Crystal & Case & Method & Remark & Greatest force pulling the N back [eV/Å] & Rise of the N at the greatest force [Å] & Angle of its flight from the normal (as the N comes clear) [degrees] & Kinetic energy of its lateral motion (as the N comes clear) [eV] & Kinetic energy of the slab (as the N comes clear) [eV] & Largest displacement in the slab (as the N comes clear) [Å] \\
\hline
F- and NH-containing amorphous Si₃N₄ after atomic rearrangement & recoil ejection of N from the surface, 11.16 eV N recoil perpendicular to and away from the surface, site 1.35 Å below the outermost atom, 3 N–Si surface bonds, cell area 1.16 nm², 0 K, one run & r2SCAN molecular dynamics & a learned potential made the glass & 8.49 & 0.98 & 17 & 0.04 & 1.37 & 0.69 \\
bare AlN(10-10) & recoil ejection of N from the surface, kick along the outward normal to the N atom, which has 4 N-Al bonds to the surface and lies 0.84 Å below the highest atom, 0.93 nm² cell at 0 K, one trajectory after a recoil of 12.51 eV & r2SCAN molecular dynamics & - & 5.83 & 1.78 & 32 & 0.15 & 1.35 & 0.54 \\